Computed values

formula, system, method, remark, result
SnO2 in non-crystalline form, "one H2O molecule, at one cell's bottleneck, in a ring of 5 Sn and 5 O atoms, centred 0.96 Å from the nearest atom of the undisturbed glass, closest contact H to O 1.33 Å", transition-state theory on r2SCAN+rVV10, "not checked against measurements; a learned potential made the glass; bonds of the glass change; may hold only below about 10^3 Pa; for the intact gas, which may also react with the glass; the barrier is only a lower bound for its path; uncertain by an order of magnitude or more; a real film may be far more permeable", log10 of that cell's dilute-gas permeability in mol/(m s Pa) at 25 °C -59.5
GeSe2 in non-crystalline form, "one triplet O2 molecule, at one cell's bottleneck, centred 2.46 Å from the nearest atom of the undisturbed glass, closest contact O to Se 2.88 Å", transition-state theory on r2SCAN+rVV10, "not checked against measurements; a learned potential made the glass; the search can miss sites where the gas takes an electron or reacts; the top is approximate, as no saddle converged; uncertain by an order of magnitude or more; a real film may be far more permeable", log10 of that cell's dilute-gas permeability in mol/(m s Pa) at 25 °C -21.2; log10 of that cell's dilute-gas permeability in mol/(m s Pa) at 200 °C -18.8; log10 of that cell's dilute-gas permeability in mol/(m s Pa) at 400 °C -17.6
InGaZnO4 in non-crystalline form, "one N2 molecule, at one cell's bottleneck, in a ring of 4 Ga, 1 In, 1 Zn and 6 O atoms, centred 1.24 Å from the nearest atom of the undisturbed glass, closest contact N to O 2.04 Å", transition-state theory on r2SCAN+rVV10, not checked against measurements; a learned potential made the glass; bonds of the glass change; a lower path may be missing; uncertain by an order of magnitude or more; a real film may be far more permeable, log10 of that cell's dilute-gas permeability in mol/(m s Pa) at 25 °C -87.8; log10 of that cell's dilute-gas permeability in mol/(m s Pa) at 200 °C -60.9; log10 of that cell's dilute-gas permeability in mol/(m s Pa) at 400 °C -47.2
Al2O3 in non-crystalline form, one triplet O2 molecule, transition-state theory on r2SCAN on r2SCAN+rVV10 geometries, "not checked against measurements; a learned potential made the glass; the search can miss sites where the gas takes an electron or reacts; for the intact gas, which may also react with the glass; uncertain by an order of magnitude or more; a real film may be far more permeable; in some cells the gas reacts beyond the saddle, or the gas is partly an ion, which semilocal DFT favours, or some of the gas's spin passes to the glass, or a lower path may be missing, or what the saddle joins is unconfirmed, or the barrier is only a lower bound for its path, or the top is approximate, as no saddle converged, or the gas only turns or shifts at the saddle", "log10 of the permeability coefficient in mol/(m·s·Pa) at infinite dilution and 25 °C, median over 5 simulation cells -96.9; log10 of the permeability coefficient in mol/(m·s·Pa) at infinite dilution and 200 °C, median over 5 simulation cells -67.0; log10 of the permeability coefficient in mol/(m·s·Pa) at infinite dilution and 400 °C, median over 5 simulation cells -51.7"
Y2O3 in non-crystalline form, "one He atom, at one cell's bottleneck, in a ring of 3 Y and 3 O atoms, centred 1.93 Å from the nearest atom of the undisturbed glass, closest contact He to O 2.12 Å", transition-state theory on r2SCAN+rVV10, not checked against measurements; a learned potential made the glass; uncertain by an order of magnitude or more; a real film may be far more permeable, log10 of that cell's dilute-gas permeability in mol/(m s Pa) at 25 °C -38.2; log10 of that cell's dilute-gas permeability in mol/(m s Pa) at 200 °C -29.1; log10 of that cell's dilute-gas permeability in mol/(m s Pa) at 400 °C -24.5